{"compound": "Nb4Co3RuAl2", "space_group": "C2", "method": "optB88-vdW", "remark": "doubtful: it includes the strain energy of another functional's geometry", "ΔE_mix vs. Immm Nb2Co2Al and Immm Nb2Ru2Al [meV/atom]": -0.382}